{"compound": "cubic magnesium oxide (MgO)", "space_group": "Fm-3m, No. 225", "system": "Ti–N complex (Ti_Mg–N_O), charge -1, spin 1, about C2 symmetry, nucleus: Mg with 1 N at 2.07 Å and 5 O at 2.13 to 2.15 Å, 2.93 Å from the atom with the most spin, mean of 2 alike", "method": "r²SCAN on HSE06 geometries", "magnesium-25 quadrupole coupling constant eQV_zz/h [MHz]": -8.81, "∫(ρ↑ − ρ↓) dV over the atom's Voronoi cell [electrons]": 0.007}
{"compound": "alpha-alumina", "space_group": "R-3c, No. 167", "system": "Zr–Mg complex (Zr_Al–Mg_Al), charge +1, spin 1/2, about C1 symmetry, nucleus: Mg with 6 O at 1.89 to 2.37 Å, part of the defect, 2.37 Å from the atom with the most spin", "method": "PBEsol on HSE06 geometries", "magnesium-25 quadrupole coupling constant eQV_zz/h [MHz]": 9.29, "∫(ρ↑ − ρ↓) dV over the atom's Voronoi cell [electrons]": 0.004}